DFT results

Ni3 Si4 [C2/m, #12], -1.2% (010) biaxial strain by r2SCAN meta-GGA -> mean atomic volume 12 Å³ per atom